Calculated properties

Compound, Space group, Case, Theory, Remark, Result
amorphous InGaZnO₄ cooled from the melt at 3 K/ps, -, "O atom (of a hydroxyl; neighbours Ga at 1.95 Å (which has 5 O), In at 2.14 Å (6 O); H at 0.982 Å; 0.98 Å from the defect) at interstitial H (charge +1; as a hydroxyl; nearest metals Ga at 2.3 Å, Ga at 2.7 Å, In at 2.8 Å, Zn at 2.9 Å and In at 3.0 Å), 1 eV smearing, energy calibration from the experimental ZnO peak position", r2SCAN with a full core hole, such values missed their lab check; a learned potential made the glass; includes a lasting rearrangement of the glass, onset of the O K-edge absorption (where the cross-section reaches 0.25 Mb) 533.42 eV; centroid of the O K-edge absorption (over 528 to 548 eV) 539.64 eV; peak energy of the O K-edge absorption (1st of 2 peaks) 535.8 eV; peak energy of the O K-edge absorption (2nd of 2 peaks) 538.4 eV
Sc-substituted GaN in the rocksalt structure (Sc cation-site fraction 25%), -, "fully relaxed, single Ga₃₆Sc₁₂N₄₈ SQS", LDA, the same calculation in r2SCAN+rVV10 missed its lab check, energy relative to the wurtzite phase 443.6 meV per formula unit
amorphous InGaO_x (In/Ga = 2/1), -, "Ga atom (bonded to 4 O; to 5 O without the defect; 2.19 Å from the defect) at an O vacancy (charge 0; the missing O was bonded to 3 In and 1 Ga; nearest metals In at 1.7 Å, In at 2.0 Å, Ga at 2.2 Å, In at 2.7 Å and Ga at 3.3 Å)", r2SCAN, not checked against measurements; a learned potential made the glass; includes a lasting rearrangement of the glass; with the core hole its sign may differ, initial-state Ga 1s binding-energy shift (relative to its element's mean in the defect-free film) 0.54 eV; initial-state Ga 1s binding-energy shift (relative to the same atom without the defect) 0.63 eV
m-hafnium oxide, -, "Fe at an interstitial site, charge 0, spin 1, about C1 symmetry, nucleus: O with 3 Hf at 2.06 to 2.11 Å, 2.41 Å from the atom with the most spin", DD-PBE0 on HSE06 geometries, -, isotropic ¹⁷O hyperfine coupling a -11.2 MHz; axial ¹⁷O hyperfine coupling b (A∥ = a + 2b) -2.21 MHz; quadrupole coupling eQVzz/h of ¹⁷O -1.00 MHz; net spin on the atom (in its Voronoi cell) 0.013 electrons
pre-reaction complex for the gas-phase abstraction reaction TaI₅ + SiCl₃ → TaI₄ + SiCl₃I, -, spin multiplicity 2, ωB97X-D3(BJ), -, entropy at 298 K and 1 bar relative to the separated reactants -147.0 J/(mol K); total Hirshfeld charge on the first reactant's atoms 0.00 e; net spin population on the first reactant's atoms 0.01
indium arsenide, -, B at an interstitial site, HSE06, "a charge may not be stable; a lower state may be missing; spin-orbit coupling matters here, and is left out; this method missed its lab check", transition level above valence band (+3/+1) 0.10 eV; transition level below conduction band (+3/+1) 0.33 eV
alpha-silicon nitride, -, Ti at an interstitial site, DD-RSH-CAM, this charge state isn't settled, "distance from the Ti atom to its nearest neighbour, N (charge +3) 2.21 Å; distance from the Ti atom to its nearest neighbour, N (charge +2) 2.38 Å; distance from the Ti atom to its nearest neighbour, N (charge +1) 2.40 Å; distance from the Ti atom to its nearest neighbour, N (charge 0) 2.37 Å; distance from the Ti atom to its nearest neighbour, N (charge -3) 2.19 Å; distance from the Ti atom to its nearest neighbour, N (charge -4) 2.22 Å"
Cp adsorbed on Si-terminated CoSi2(111), -, -, rev-vdW-DF2, -, shortest bond from adsorbate C to surface Si 1.97 Å; shortest bond from adsorbate C to surface Co 2.12 Å; longest C-C bond length within the adsorbate 1.50 Å
"Cu (111), bare", -, "reaction Hf(NMe2)4 → C8H23HfN4* + H* (by C-H scission; Hf(NMe2)4 = tetrakis(dimethylamido)hafnium) at a full inhibitor layer of ethanethiol (bound by EtSH → C2H5S* + ½ H2; 6.1 per nm²), less one molecule per cell,, 1.48 nm² supercell", r2SCAN+rVV10, "not checked against measurements; a product has no bond to the surface, and might desorb", reaction energy (from the separated reactants to the adsorbed products) 0.20 eV
O vacancy near the Si(001)/SiO₂ boundary (model no. 2), -, "0.3 Å into the amorphous SiO2 from interface 1, total charge +1, reaction: among the atoms of Si-H-Si, a step that breaks Si-H and forms Si-Si and O-H", r2SCAN, one path at one site in one model; not checked against measurements, reaction energy (final less initial state) 0.96 eV
the gas-phase dissociative ionization e⁻ + SnH3(iPr) → SnH3⁺ + iPr + 2 e⁻, -, -, CCSD(T)//ωB97X-D3(BJ), not checked against measurements, thermochemical threshold energy at 0 K 10.26 eV
"TiN(111), with a full layer of O in the places of the next N, and H on one O in three", -, "surface O atom (bonded to 2 H; accepting an H bond from O, donating 2 H bonds to O; 2.1 Å above the adsorbate-free surface's top heavy atom) beside reacted OH (split into O (on Ti) and H2O (with OH from the slab, with no bond to the surface)), coverage 1.08 per nm²", r2SCAN on r2SCAN+rVV10 geometries, an idealized termination; other products may be lower, "Bader charge of O (ground state) -1.27 e; Bader charge of O (with the core hole, counting its charge) -1.09 e"
gas-phase reaction MoH6 + NH3 → MoH5(NH2) + H2, -, -, transition-state theory on ωB97M(2)//PBE0-D3(BJ), not checked against measurements; the reactants first form a complex; the barrier from the reactants' complex may be much higher, log10 of the rate per molecule in s⁻¹ under 100 Pa of the co-reactant (200 °C) 6.4; log10 of the rate per molecule in s⁻¹ under 100 Pa of the co-reactant (300 °C) 6.0; log10 of the rate per molecule in s⁻¹ under 100 Pa of the co-reactant (400 °C) 5.7
α-cristobalite SiO2(101) with 4.9 single silanols per nm², -, "band of the bend of OH bonded to Mo (mixed with the bend of OH bonded to Si; one mode per cell) at the reacting site after the step O-MoCl4* + H2O → O-MoCl3(OH)* + HCl (earlier: MoCl5 binds at O-H and loses Cl as HCl), 1.6 nm² cell", PBEsol, not checked against measurements; the product may have lower forms, "infrared intensity (per cell, field normal to the surface) 33 km/mol"
Si2N2O, Cmc21, "O on N's site next to a vacancy of N, charge -1, spin 1/2, about C1 symmetry, nucleus: Si with 1 O at 1.63 Å and 3 N at 1.71 to 1.73 Å, 5.26 Å from the atom with the most spin", HSE06, the isotropic part lacks core polarization, principal ²⁹Si hyperfine value (smallest in size) -27.5 MHz; principal ²⁹Si hyperfine value (middle in size) -27.7 MHz; principal ²⁹Si hyperfine value (largest in size) -33.8 MHz
tetragonal tungsten oxytetrachloride, I4, -, rev-vdW-DF2, has imaginary modes, "highest phonon frequency, without LO-TO splitting 977 cm-1; zero-point energy 0.043 eV/atom; vibrational entropy at 298 K per mole of formula units 191.6 J/(mol K)"